Task: estimate the PBEsol+SOC result for NaCeSe2 (R-3m).
Answer: maximum spin magnetic moment on a single atom 0.885 μB and maximum absolute local orbital moment 0.862 μB

Task: estimate the TASK result for the (101̄1) surface plane of Pu₂O₂S (P3̄m1) (8.8 Å slab).
Answer: maximum spin magnetic moment on a single atom 5.259 μB

Q: What does r²SCAN+D3(BJ) give for a sheet of VCl3 (P-31m) (2 layers)?
A: The maximum spin magnetic moment on a single atom is 1.815 μB.

Q: What does DFT-PBEsol give for the (11-20) surface of NiF3 (R-3) (4.8 Å film)?
A: The maximum spin magnetic moment on a single atom is 0.756 μB.

Q: What does DFT-HSE06 give for a two-dimensional crystal of PtVSe₃Te?
A: The maximum spin magnetic moment on a single atom is 1.348 μB.

Task: estimate the r²SCAN+rVV10 result for the (100) surface of WCoPt2 (I4/mmm) (5.7 Å film).
Answer: maximum spin magnetic moment on a single atom 2.026 μB

Task: estimate the DFT-PBEsol result for Re substituting for Ti in ilmenite-type ZnTiO3 (R-3) (1 in 8) (remark: doubtful: differences from other cells or methods may come from unequal k-meshes, smearings or other settings).
Answer: maximum spin magnetic moment on a single atom 1.389 μB

Task: estimate the HSEsol result for the (11-20) surface of KCrOsO6 (P312) (5.1 Å film) (remark: not the ground state).
Answer: maximum spin magnetic moment on a single atom 0.936 μB

Q: What does MS0 give for DyNbO4 (C2/c)?
A: The maximum spin magnetic moment on a single atom is 4.804 μB.

Task: estimate the HISS result for the (112̄0) surface plane of ReCsF₆ (R3̄) (12.1 Å slab).
Answer: maximum spin magnetic moment on a single atom 1.178 μB

Q: What does DFT-r2SCAN give for an indium substitutional on tin in Sn₂HfBa₃O₉ (P3̄m1) (1 out of 6)?
A: The maximum spin magnetic moment on a single atom is 0.064 μB.

Q: What does DFT-r2SCAN give for the (100) surface plane of MnMgRbCl₆ (C2) (6.5 Å slab)?
A: The maximum spin magnetic moment on a single atom is 3.670 μB.

Task: estimate the revTPSS result for rhombohedral BiFeO3 (R3c).
Answer: maximum spin magnetic moment on a single atom 3.764 μB
Experiment gives BiFeO3 (R3c) an ordered moment of 3.7 μB (perovskite, for Fe, neutron diffraction).

Q: What does DFT-r2SCAN give for the (100) surface plane of OsK₂RbO₄ (I4̄m2) (6.3 Å slab)?
A: The maximum spin magnetic moment on a single atom is 0.397 μB.

Q: What does r²SCAN+D3(BJ) give for a chlorine substitutional on selenium (site 4 of 4) in NbMo₂VSe₈ (P6̄m2) (1 out of 24)?
A: The maximum spin magnetic moment on a single atom is 1.121 μB.

Q: What does HSEsol give for 1T-VSe₂?
A: The maximum spin magnetic moment on a single atom is 1.366 μB.

Q: What does PBEsol+SOC give for CrLaP₂O₈ (P3̄)?
A: The maximum spin magnetic moment on a single atom is 2.770 μB and the maximum absolute local orbital moment is 0.034 μB.

Q: What does DFT-HSE06 give for the (110) surface plane of Ga₄Co₅Mg (P4/mmm) (8.1 Å slab) (remark: doubtful)?
A: The maximum spin magnetic moment on a single atom is 1.922 μB.

Q: What does DFT-HSE06 give for YLuCu4O8 (I-4)?
A: The maximum spin magnetic moment on a single atom is 0.458 μB.

Q: What does HSE12 give for the (001) surface of CoI2O6 (P21) (9.3 Å film)?
A: The maximum spin magnetic moment on a single atom is 2.705 μB.

Q: What does DFT-r2SCAN give for Ga₂MnS₂Se₂ (P1)?
A: The maximum spin magnetic moment on a single atom is 4.364 μB.

Task: estimate the HSE12s result for the (112̄0) surface plane of InZnMoF₆ (P312) (11.0 Å slab).
Answer: maximum spin magnetic moment on a single atom 2.642 μB

Q: What does N12 give for Li14Mn2O9 (P-3)?
A: The maximum spin magnetic moment on a single atom is 4.112 μB.

Q: What does DFT-HSE06 give for the (100) surface plane of CrBa₂O₃F (P4/nmm) (3.9 Å slab)?
A: The maximum spin magnetic moment on a single atom is 2.451 μB.

Task: estimate the r²SCAN+rVV10 result for the (100) surface plane of MnCuCs₂Cl₆ (I4/mmm) (7.2 Å slab).
Answer: maximum spin magnetic moment on a single atom 3.986 μB

Q: What does DFT-r2SCAN give for the (100) surface plane of PuOBr (P4/nmm) (6.1 Å slab)?
A: The maximum spin magnetic moment on a single atom is 5.005 μB.

Q: What does DFT-r2SCAN give for the (100) surface of Co6Pd (I4/mmm) (5.1 Å film)?
A: The maximum spin magnetic moment on a single atom is 2.111 μB.

Task: estimate the DFT-PBEsol result for Ho2CN2O2 (P-3m1).
Answer: maximum spin magnetic moment on a single atom 3.841 μB

Q: What does SOGGA give for a neutral missing molybdenum atom (site 2 of 3) in Mo₃TiSe₄Te₄ (P3m1) (supercell of 36 atoms)?
A: The maximum spin magnetic moment on a single atom is 0.000 μB.

Q: What does r²SCAN+rVV10 give for a sheet of FePd2O6?
A: The maximum spin magnetic moment on a single atom is 3.437 μB.

Task: estimate the DFT-r2SCAN result for the (112̄0) surface plane of PdFeLa₂O₆ (R3̄) (8.5 Å slab) (remark: not the ground state).
Answer: maximum spin magnetic moment on a single atom 3.319 μB

Q: What does HSEsol give for the (112̄0) surface plane of CrKO₂ (P6₃/mmc) (7.6 Å slab) (remark: not the ground state)?
A: The maximum spin magnetic moment on a single atom is 2.659 μB.